HSE06 ΔSCF gives an O atom (bonded to 1 H at 0.98 Å, 1 Zn at 1.95 Å and 1 In at 2.16 Å; bonded to the added H; 4.1 Å into the amorphous In3GaZn2O8 from the interface) at an O vacancy with added 2 H (charge +2; 6.0 Å into the amorphous In3GaZn2O8 from the interface) in a stack of amorphous In$_3$GaZn$_2$O$_8$ capped with amorphous Al$_2$O$_3$ (remark: atoms' shifts narrowly missed their lab check; one small model of the interface; includes a wider rearrangement of the stack; the passivant doesn't stay bonded at the defect) an O 1s CLS vs. mean BE inside defect-free a-In$_3$GaZn$_2$O$_8$ of 1.90 eV.

r2SCAN+rVV10 predicts that the rock-salt phase of MgO ((111) layer biaxially strained by +1%, R$\bar{3}$m space group) (remark: not checked against measurements) has an average bond length d$_{av}$ of Mg of 2.105 angstrom, a shortest bond distance involving magnesium of 2.105 angstrom, an effective coordination number (ECoN) of Mg of 6, a maximum deviation of magnesium from its ideal crystallographic position of 0.00 angstrom and a maximum deviation of oxygen from its ideal crystallographic position of 0.00 angstrom.

DFT-LDA gives perovskite (CaTiO$_3$)_8 containing 6 substitutional Zr at Ti positions (single quasirandom supercell with P21 symmetry at zero stress, pseudocubic axes a, b, c from shortest to longest) (remark: not checked against measurements; includes local shifts around the defects) an average polar displacement of Ti along a of 0.000 angstrom, a mean polar off-centring of titanium along the b axis of 0.000 angstrom and a mean Ti polar displacement along the c axis of 0.108 angstrom.

r2SCAN+rVV10 gives the hcp Ru(0001) / one sheet of 2H-MoS2 / hcp Ru(0001) junction (listed from the bottom up, matched at 4:3:4 surface cells, strained by up to 1%, each crystal's close-packed rows turned from the last one's by 30° then 30°, taking the sheet's zigzag rows) (remark: an idealized interface) a net Bader charge of the lower Ru normalized to interface area of 1.8 e/nm², a net Bader charge per area of the 2H-MoS2 of -3.6 e/nm² and a net charge per unit area of the top Ru from Bader analysis of 1.8 e/nm².

r2SCAN with HSE06 band edges gives a Ti interstitial in zinc indium gallium oxide ZnInGaO$_4$ (R3m) (remark: a lower state may be missing; a further charge may be stable) a lower limit of the stable charge states of 2 e.

PBE0-D3(BJ)//ωB97X-D3(BJ) gives the gas-phase electron-impact dissociative ionization e + SnCl$_3$Br → SnCl$_3$⁺ + Br + 2e (remark: not checked against measurements) a thermochemical threshold E$_{th}$(0 K) of 11.68 eV.

r2SCAN ΔSCF on HSE06 geometries gives a C atom (bonded to 4 C at 1.54 to 1.55 Å; 1.2 Å into the diamond from the interface) in a stack of SiO2 on diamond(111) (remark: atoms' shifts narrowly missed their lab check; one small model of the interface) a core-level C 1s binding-energy shift (relative to the mean line inside the diamond) of -0.22 eV.

rev-vdW-DF2 predicts that AlH(acac) adsorbed on the Al/Rh-terminated (110) surface of RhAl (acac: acetylacetonate) has a total net Bader charge summed over the adsorbate atoms of 0.91 e, a work function change upon adsorption at one adsorbate per 1.01 nm² of -1.59 eV and a maximum harmonic vibrational wavenumber of the adsorbate of 3120 cm⁻¹.

r2SCAN meta-GGA gives the (0001) double Shockley stacking fault (6,2) in C1 Si1 (P6$_3$mc) (4H crystal, layers counted towards the silicon face in Zhdanov notation, 3% elongation along the plane normal, stress kept at that value and its work included in the energy) an expansion normal to the fault plane of -0.015 angstrom and an electron potential-energy step across the fault, towards the cation face of -0.188 eV.

DFT (PBEsol) gives tetragonal (P42/nmc) Hf0.5Zr0.5O2 with Gd on 6.25% of the cation sites and compensating vacancies on 1.56% of the O sites (clamped to the polar phase's (111) plane at -1% biaxial strain, in its own lowest orientation, one quasi-random Hf15Zr15Gd2O63 cell) (remark: not checked against measurements; 4f levels left out) a calculated bandgap (counting any defect levels) of 4.0 eV.

r2SCAN+rVV10 gives wurtzite GaN doped with Sc (16.7% of all cation sites), with the dopants restricted to alternating c-planes (free of stress, Ga$_{40}$Sc$_8$N$_{48}$ per cell, easiest unconstrained route found for 180° polarization switching in 48 formula units) (remark: not checked against measurements) a ferroelectric switching barrier of 102.6 meV per formula unit.

r2SCAN meta-GGA gives an O vacancy with added 2 H near the interface of amorphous HfO2 on amorphous InGa3Zn2O8 (2.0 Å into the amorphous HfO2 from interface 1) (remark: one site in one model; one charge is only metastable; the same calculation in HSE06 missed its lab check) a (+2/0) charge transition level above the VBM of amorphous InGa$_3$Zn$_2$O$_8$ of 2.83 eV.